Relaxed structures from a DFT study of the aqueous cleavage of the Ge-Si bond of Ge(SiH3)(OH)2-SiH3 (a cluster model of SiGe) by two HF; 3 further explicit waters, its parts already together

They can include metastable forms and fragments. Learned potentials proposed many of the starting structures.

The reactants' complex (2 F, 1 Ge, 16 H, 5 O and 2 Si atoms, singlet), relaxed in B3LYP-D4 in a continuum of water:
26
pbc="F F F"
O 0.661 0.083 -1.48
Ge -0.832 0.8 -0.678
O -0.947 -0.072 0.933
Si -2.808 0.065 -1.839
Si -0.228 3.102 -0.343
F -0.242 -2.505 -1.964
F 2.275 -2.647 1.02
O 2.505 -0.345 0.452
O -0.374 -2.666 0.424
O 1.162 0.844 2.53
H 0.468 -0.816 -1.82
H -0.313 -2.609 -0.929
H -3.904 1.03 -1.574
H -2.526 0.012 -3.294
H -3.184 -1.277 -1.334
H 1.078 3.154 0.36
H -1.274 3.764 0.473
H -0.122 3.763 -1.667
H 1.877 -0.18 -0.306
H -0.621 -1.739 0.697
H 2.11 0.147 1.213
H 2.398 -1.626 0.765
H -0.265 0.248 1.567
H 0.56 -2.771 0.719
H 1.244 1.801 2.673
H 1.302 0.442 3.403
